formula, system, theory, remark, result
amorphous HfO2 with 6.7 OH/nm², "reaction Ru(tmm)(CO)3 → Ru(tmm)(CO)2* + CO (Ru(tmm)(CO)3 = tricarbonyl(trimethylenemethane)ruthenium) at a full inhibitor layer of (dimethylamino)trimethylsilane (bound by SiMe3(NMe2) + H* → SiC3H9* + C2H7N; 2.5 per nm²), less one molecule per cell,, 1.19 nm² supercell", rev-vdW-DF2//r2SCAN+rVV10, not checked against measurements; an unconfirmed saddle; one patch of a glass that a learned potential made; the top may be a constrained point on the way into the layer, "ETS relative to the separated reactants 1.35 eV; ΔE‡ (from the adsorbed state) 2.02 eV; transition-state destabilization by the inhibitor (positive if raised), inhibited minus uninhibited surface at their respective best sites 0.46 eV"
vitreous SrTiO3, "reaction Sr-O + H2O → Sr-OH + H-O of one molecule with one Sr-O bond, lowest obtained in a survey of bonds of the same type", PBE0-D3(BJ) on r2SCAN+rVV10 geometries, "barely checked against measurements; a learned potential made the glass; probably about 0.2 eV too low, to judge by coupled cluster on molecules; the search is unsure in glasses with a metal; the attacked bond doesn't fully break", TS energy (relative to the isolated molecule and bare glass) -1.02 eV
amorphous SiO2 with 4.1 OH per nm², "reaction [CO2]H* + RuO4 → [CO2]ORuO2(OH)* at a full inhibitor layer of HCOOH (bound by HCOOH + OH* → CHO2* + H2O; 4.1 per nm²), less one molecule per cell,, 1.45 nm² cell", optB88-vdW//r2SCAN+rVV10, not checked against measurements; one patch of a glass that a learned potential made; the reference layer relaxed to a lower form; the slab has a lower form, ETS relative to the separated reactants 0.11 eV; ΔE‡ (from the adsorbed state) 0.86 eV; E(adsorbed products) − E(separated reactants) -1.58 eV
amorphous Si3N4 with 4.3 NH2 and 4.3 NH per nm², "reaction [CHO2]* + MoCl5 → Cl* + [CHO2]MoCl4 at a full inhibitor layer of HCOOH (bound by HCOOH + NH2* → CHO2* + NH3; 4.3 per nm²), less one molecule per cell,, 1.16 nm² cell", rev-vdW-DF2//r2SCAN+rVV10, not checked against measurements; an unconfirmed saddle; its edge-sharing tetrahedra may be unusually reactive; one patch of a glass that a learned potential made; the slab has a lower form, ETS relative to the separated reactants 0.51 eV; ΔE‡ (from the adsorbed state) 1.64 eV
bare Ir(111) surface, "reaction MoOCl4 → MoOCl3* + Cl*, 1.02 nm² supercell", rev-vdW-DF2//r2SCAN+rVV10, r2SCAN+rVV10 missed its lab check on barriers; other bonds change too, ETS relative to the separated reactants -2.60 eV
amorphous Al2O3 with 7.2 OH per nm², "reaction O-H* + MoO2Cl2 → O-MoO2Cl* + HCl at a full inhibitor layer of methanesulfonic acid (bound by MeSO3H + OH* → CH3SO3* + H2O; 3.6 per nm²), less one molecule per cell,, 1.11 nm² cell", ωB97M-V//r2SCAN+rVV10, not checked against measurements; one patch of a glass that a learned potential made; the slab has a lower form, ETS relative to the separated reactants 0.12 eV; ΔE‡ (from the adsorbed state) 1.35 eV; ΔE_rxn (separated reactants → separated products) -0.06 eV
hydroxylated monoclinic ZrO2(-111) with 4.5 bridging OH nm⁻², "reaction Ru(tmm)(CO)3 → Ru(tmm)(CO)2* + CO (Ru(tmm)(CO)3 = tricarbonyl(trimethylenemethane)ruthenium) at a full inhibitor layer of bis(dimethylamino)dimethylsilane (bound by SiMe2(NMe2)2 + H* → SiC4H12N* + C2H7N; 2.3 per nm²), less one molecule per cell,, 1.33 nm² supercell", ωB97M-V//r2SCAN+rVV10, not checked against measurements; an unconfirmed saddle, "ETS relative to the separated reactants 0.44 eV; ΔE‡ (from the adsorbed state) 1.52 eV; transition-state destabilization by the inhibitor (positive if raised), inhibited minus uninhibited surface at their respective best sites -0.25 eV"
bare Ru(0001), "reaction Ru(tmm)(CO)3 → Ru(tmm)(CO)2* + CO* (Ru(tmm)(CO)3 = tricarbonyl(trimethylenemethane)ruthenium) at a full inhibitor layer of HCOOH (bound by HCOOH → CHO2* + ½ H2; 7.6 per nm²), 1.57 nm² cell", optB88-vdW//r2SCAN+rVV10, "not checked against measurements; the inhibitors move aside, over an unknown barrier", "ETS relative to the separated reactants 1.59 eV; ΔE‡ (from the adsorbed state) 2.27 eV; transition-state destabilization by the inhibitor (positive if raised), inhibited minus uninhibited surface at their respective best sites 4.74 eV; E(adsorbed products) − E(separated reactants) 0.11 eV"
bare Cu(111), "reaction HfCp(NMe2)3 → Hf(C5H5)(NMe2)2* + NMe2* (HfCp(NMe2)3 = (cyclopentadienyl)tris(dimethylamido)hafnium) at a full inhibitor layer of butyl(dimethylamino)dimethylsilane (bound by SiMe2(nBu)(NMe2) → SiC8H20N* + ½ H2; 1.3 per nm²), less one molecule per cell,, 1.48 nm² cell", r2SCAN+rVV10, "not checked against measurements; the inhibitors move aside, over an unknown barrier", "ETS relative to the separated reactants -0.38 eV; ΔE‡ (from the adsorbed state) 0.90 eV; transition-state destabilization by the inhibitor (positive if raised), inhibited minus uninhibited surface at their respective best sites 0.39 eV; E(adsorbed products) − E(separated reactants) -1.32 eV"
bare TiN(100), "reaction Mo(PhEt)2 → Mo(PhEt)* + PhEt* (Mo(PhEt)2 = bis(ethylbenzene)molybdenum) at a full inhibitor layer of ethanol (bound by EtOH → C2H5O* + ½ H2; 6.7 per nm²), less one molecule per cell,, 1.78 nm² cell", optB88-vdW//r2SCAN+rVV10, "not checked against measurements; from a constrained structure, not a true saddle", "ETS relative to the separated reactants 2.49 eV; ΔE‡ (from the adsorbed state) 3.58 eV; transition-state destabilization by the inhibitor (positive if raised), inhibited minus uninhibited surface at their respective best sites 2.66 eV"
bare Mo(110) surface, "reaction MoO2Br2 → MoO2Br* + Br* at a full inhibitor layer of (dimethylamino)trimethylsilane (bound by SiMe3(NMe2) → SiC5H14N* + ½ H2; 2.0 per nm²), 1.54 nm² supercell", rev-vdW-DF2//r2SCAN+rVV10, "not checked against measurements; its electronic state is in doubt; other bonds change too; the inhibitors move aside, over an unknown barrier", ETS relative to the separated reactants -3.74 eV; ΔE‡ (from the adsorbed state) 0.66 eV
"a-SiBCN (8 at.% H, Si28B24N54C8H10 supercell)", "reaction B-C + HF → B-F + H-C of one molecule with one B-C bond, at one B–C bond (1.59 Å) chosen for its low-lying transition state, where the attacked B has 2 N and 1 C neighbors and the leaving C has 3 B and 1 Si, at 99°, 116° and 126° to the bond", r2SCAN on r2SCAN+rVV10 geometries, "barely checked against measurements; the glass is a bond-switching model; this glass's gap and easiest reactions may be those of defects; probably about 0.2 eV too low, to judge by coupled cluster on molecules", TS energy (relative to the isolated molecule and bare glass) 0.22 eV; activation energy Ea from the lowest-energy pre-reaction state at the bond 0.88 eV
"hydrogenated amorphous silicon carbonitride (a-SiCN:H, 39 at.% H, Si36N22C28H54 cell)", "reaction Si-C + NH3 → Si-NH2 + H-C of one molecule with one Si-C bond, reaction at one 1.89 Å bond selected for a low product state, where the attacked Si has 1 H, 1 N and 2 C ligands and the departing C binds 1 H and 3 Si at 90°, 110° and 146° to that bond", r2SCAN on r2SCAN+rVV10 geometries, "barely checked against measurements; the glass is a bond-switching model; probably about 0.2 eV too low, to judge by coupled cluster on molecules", TS energy (relative to the isolated molecule and bare glass) 1.67 eV; activation energy Ea from the lowest-energy pre-reaction state at the bond 1.93 eV
vitreous Si2N2O, "reaction Si-O + H2 → Si-H + H-O of one molecule with one Si-O bond, lowest obtained in a survey of bonds of the same type", rev-vdW-DF2 on r2SCAN+rVV10 geometries, "barely checked against measurements; a learned potential made the glass; probably about 0.2 eV too low, to judge by coupled cluster on molecules; the attacked bond doesn't fully break", TS energy (relative to the isolated molecule and bare glass) 1.58 eV
amorphous SiN:H network in which H makes up 20% of the atoms (Si44N62H26 cell), "reaction Si-N + H2O → Si-OH + H-N of one molecule with one Si-N bond, at a typical 1.71 Å bond making Si–N–Si angles of 111° and 131°, target Si bonded to 4 N, leaving N to 3 Si", r2SCAN+rVV10, "barely checked against measurements; the glass is a bond-switching model; other bonds change too; probably about 0.2 eV too low, to judge by coupled cluster on molecules; the attacked bond doesn't fully break", TS energy (relative to the isolated molecule and bare glass) 1.93 eV; activation energy Ea from the lowest-energy pre-reaction state at the bond 1.52 eV
bare W(110) surface, "reaction Ta(NtBu)(NMe2)3 → C10H26N4Ta* + H* (by C-H scission; Ta(NtBu)(NMe2)3 = (tert-butylimido)tris(dimethylamido)tantalum) at a full inhibitor layer of butanethiol (bound by BuSH → C4H9* + S* + ½ H2; 2.7 per nm²), 1.48 nm² supercell", rev-vdW-DF2//r2SCAN+rVV10, not checked against measurements, "ETS relative to the separated reactants 0.55 eV; ΔE‡ (from the adsorbed state) 1.37 eV; transition-state destabilization by the inhibitor (positive if raised), inhibited minus uninhibited surface at their respective best sites 3.93 eV; E(adsorbed products) − E(separated reactants) 0.15 eV"
clean Si(001) 2×1, "reaction AsH3(g) → AsH2* + H* (dissociative adsorption) at the two atoms of one dimer (bare Ge and bare Ge), 2.36 nm² surface cell", HSE06-D3(BJ)//r2SCAN+rVV10, r2SCAN+rVV10 missed its lab check on barriers, ETS relative to separated reactants -0.24 eV; reverse barrier 1.71 eV
"Si(111), with one F on each top Si atom", "etch step (*Si)3SiF + FNO(g) → (*Si)2SiF2 + *Si(NO) (FNO breaking the Si-Si back bond), 1.15 nm² cell", r2SCAN+rVV10, this method missed its lab check on barriers; a lower path may exist; a structure isn't fully relaxed; the path was followed in a higher electronic state, transition state energy with respect to the separated reactants -0.34 eV
amorphous InGaZnO4 with 6.9 OH/nm², "reaction [C4H9S]* + MoO2Cl2 → Cl* + [C4H9S]MoO2Cl at a full inhibitor layer of butanethiol (bound by BuSH + OH* → C4H9S* + H2O; 5.2 per nm²), less one molecule per cell,, 1.16 nm² supercell", rev-vdW-DF2//r2SCAN+rVV10, not checked against measurements; an unconfirmed saddle; one patch of a glass that a learned potential made; the slab has a lower form, ETS relative to the separated reactants -0.31 eV; ΔE‡ (from the adsorbed state) 0.11 eV
amorphous SiO2 with one OH group to six Si (modelled as Si36O75H6), "reaction Si-OH + H2O → Si-OH + H2O of one molecule with one Si-OH bond, mean over 3 typical bonds", r2SCAN on r2SCAN+rVV10 geometries, "barely checked against measurements; the glass is a bond-switching model; probably about 0.2 eV too low, to judge by coupled cluster on molecules", TS energy (relative to the isolated molecule and bare glass) 1.08 eV
amorphous Sc2O3, "reaction Sc-O + H2O → Sc-OH + H-O of one molecule with one Sc-O bond, mean over 2 typical bonds", r2SCAN on r2SCAN+rVV10 geometries, "barely checked against measurements; a learned potential made the glass; probably about 0.2 eV too low, to judge by coupled cluster on molecules; the search is unsure in glasses with a metal; many such bonds gave no path; the molecule may have easier ways to react; at some sites the attacked bond doesn't fully break; at some sites a higher saddle may lie on the way", TS energy (relative to the isolated molecule and bare glass) 1.86 eV
bare Co(0001), "reaction C6H17N2Si* + H2 → SiMe2(NMe2)2 + H* at a full inhibitor layer of bis(dimethylamino)dimethylsilane (bound by SiMe2(NMe2)2 → SiC6H17N2* + ½ H2; 0.7 per nm²), 1.47 nm² cell", optB88-vdW//r2SCAN+rVV10, r2SCAN+rVV10 missed its lab check on layers' densities and losses; a higher saddle may lie on the way, ETS relative to the separated reactants 0.40 eV
"amorphous WO3, OH coverage 4.1 nm⁻² (native WOx model)", "reaction O-[C4H13NSi]* + MoO2Cl2 → O-MoOCl2(O[C4H13NSi])* at a full inhibitor layer of bis(dimethylamino)dimethylsilane (bound by SiMe2(NMe2)2 + 2 H* → SiC4H13N* + C2H7N; 2.0 per nm²), less one molecule per cell,, 1.46 nm² supercell", rev-vdW-DF2//r2SCAN+rVV10, not checked against measurements; one patch of a glass that a learned potential made, ETS relative to the separated reactants 0.60 eV; ΔE‡ (from the adsorbed state) 1.74 eV; E(adsorbed products) − E(separated reactants) -0.08 eV
amorphous Ta2O5 with 4.7 OH/nm², "reaction O-[C5H13O2Si]* + Hf(NMe2)4 → O-Hf(NMe2)3* + [C5H13O2Si]NMe2 (Hf(NMe2)4 = tetrakis(dimethylamido)hafnium) at a full inhibitor layer of trimethoxy(propyl)silane (bound by Si(nPr)(OMe)3 + H* → SiC5H13O2* + CH4O; 1.6 per nm²), less one molecule per cell,, 1.27 nm² supercell", r2SCAN+rVV10, "not checked against measurements; from a constrained structure, not a true saddle; one patch of a glass that a learned potential made; other bonds change too; the slab has a lower form", ETS relative to the separated reactants 0.33 eV